At the DFT (PBEsol) level, CuGePSe [R3m] shows an average volume per atom of 20.1 Å³/atom.